Simulation summary

At the PBEsol+DMFT level, a lead dopant on an aluminum site in cubic Al3Fe5 (space group Im-3m, #229) (1 out of 12) shows a largest paramagnetic-state d-shell local moment at long times of 2.188 Bohr magnetons and a largest instantaneous d-shell magnetic moment of 2.516 Bohr magnetons.

According to DFT (r2SCAN), Fe substituting for Nb in Li3NbO4 (space group I-43m) (1 in 4) has a total spin magnetic moment of the cell of 3 Bohr magnetons and a highest spin magnetic moment among all atomic sites of 2.334 Bohr magnetons.

At the hybrid DFT (HSE06) level, a tantalum dopant on a scandium site in orthorhombic Sc2Si3 (space group Fdd2, #43) (1 out of 12) shows an average DOS within approximately ±0.4 eV of the Fermi level of 0.291 states/eV per atom.

According to DFT (r2SCAN), a neutral vacant selenium site in tetragonal ordered PbSe0.5Te0.5 (space group I41/amd, #141) (32-atom cell, chemical potentials of the pure elements) (remark: doubtful) has a ΔEf of 2.82 eV.

According to N12, monoclinic Sr2ZnPBi(010) (space group P21/m, #11) (4.5 Å thin film) has a surface energy σ of 0.61 J/m2.

According to DFT (PBEsol), a gallium dopant on a silicon site in wurtzite-stannite HgCu2SiSe4 (1 out of 4) has a substitution energy E_sub of -0.19 eV.

At the r²SCAN+SOC level, tetragonal Al4AgPt3Sr2 (space group P-4m2, #115) shows an average DOS within approximately ±0.4 eV of the Fermi level of 0.499 states/eV per atom.

According to r²SCAN+SOC, tetragonal LaMgSi2(110) (space group I41/amd, #141) (7.6 Å thin film) has an E_vac − EF of 3.63 eV.

According to DFT (PBEsol), the (100) surface of Ca2MoN3 (space group P-1) (9.8 Å film) has an electron affinity of 2.05 eV.

At the hybrid DFT (HSE06) level, orthorhombic NiRb2S2 (space group Immm, #71) (remark: doubtful: it includes the strain energy of another functional's geometry) shows a formation energy per atom of -1.00 eV/atom.

At the DFT (r2SCAN) level, a titanium dopant on a calcium site (17-fold site) in tetragonal CaSi3 (space group I4/mmm, #139) (1 out of 16) shows a substitution energy E_sub of 1.63 eV.

According to DFT (r2SCAN), a neutral vacant gallium site (site 2 of 3) in orthorhombic ordered In0.125Ga0.625Al0.25N (space group C222, #21) (cell size N_atoms = 32) has a total spin magnetic moment of the cell of 3 Bohr magnetons and a highest spin magnetic moment among all atomic sites of 0.604 Bohr magnetons.